Computed values

compound & space group & theory & result \\
\hline
Ag2AsSe4Y & P2/m & HSE06 & computed VBM–CBM gap 0.3 eV \\
TaFe6Al5 & P2/m & r²SCAN & Ta 5d PDOS per atom integrated over occupied states 4.1; mean energy of the filled tantalum 5d states measured from the Fermi level -2.95 eV; Fe 3d PDOS per atom integrated over occupied states 7.0; mean energy of the filled iron 3d states measured from the Fermi level -2.21 eV; Al 3p PDOS per atom integrated over occupied states 2.4; mean energy of the filled aluminum 3p states measured from the Fermi level -4.00 eV \\
CoIrScSn & F-43m & r²SCAN & average volume per atom 16 A^3/atom \\
BaSrSi & Pnma & r²SCAN & 44 component of the elastic stiffness tensor in Voigt notation 7.0 GPa; 55 component of the elastic stiffness tensor in Voigt notation 13.3 GPa; 66 component of the elastic stiffness tensor in Voigt notation 17.8 GPa \\
ordered In0.3Ga0.7 & C2/m & r²SCAN & 11 component of the elastic stiffness tensor in Voigt notation 54.2 GPa; 12 component of the elastic stiffness tensor in Voigt notation 48.8 GPa; 13 component of the elastic stiffness tensor in Voigt notation 33.4 GPa; 22 component of the elastic stiffness tensor in Voigt notation 74.8 GPa; 23 component of the elastic stiffness tensor in Voigt notation 43.9 GPa; 33 component of the elastic stiffness tensor in Voigt notation 72.2 GPa \\
FeAsO4 & Pmn21 & r2SCAN+U shifted to the HSE06 gap & static index of refraction (electronic only) 2.03; optical dielectric constant 4.12; refractive index at a wavelength of 589 nm 2.10; long-wavelength refractive-index anisotropy 0.080; Δn(589 nm) 0.086; Abbe's number 18 \\
CsO4SrV & P2_1/m & r2SCAN shifted to the HSE06 gap & nb(589 nm) 1.76; refractive index at 589 nm normal to the ab plane 1.78; RI at 589 nm (along a) 1.82 \\
Hf2N6Sc3Zr & C2/m & r²SCAN & magnitude of e²qQ/h at the Zr site 1.56 MHz; highest NQR transition frequency for Zr 0.465 MHz \\
AsBaN & P-6m2 & r2SCAN+rVV10 & 11 component of the elastic stiffness tensor in Voigt notation 60.5 GPa; 12 component of the elastic stiffness tensor in Voigt notation 44.5 GPa; 13 component of the elastic stiffness tensor in Voigt notation 10.2 GPa; 33 component of the elastic stiffness tensor in Voigt notation 121 GPa; 44 component of the elastic stiffness tensor in Voigt notation 13.9 GPa \\
MnPS4 & P-1 & HSE06 & computed Eg (direct) 1.33 eV \\
NaO8TlW2 & P2/c & HSE06 & computed VBM–CBM gap 3.9 eV \\
In2La6RhRu & R-3 & r²SCAN & magnitude of e²qQ/h at the Ru site 10.2 MHz; highest NQR transition frequency for Ru 3.07 MHz; EFG tensor eigenvalue Vzz for Rh 0.91 ×10²¹ V/m²; asymmetry parameter of the electric field gradient at Rh 0.00; EFG tensor eigenvalue Vzz for In -2.44 ×10²¹ V/m²; asymmetry parameter of the electric field gradient at In 0.00 \\